Computed values

Within PBEsol ΔSCF on r²SCAN geometries, a substitutional Ge impurity at the Cd site in zincblende cadmium(II) telluride (charge 0, atom: Te with 3 Cd at 2.84 Å and 1 Ge at 2.89 Å, 2.9 Å from the defect) (remark: such values missed their lab check, which had only other elements) is found to have a Te 3d core-level shift (CLS) referenced to the ideal bulk crystal of -0.09 eV.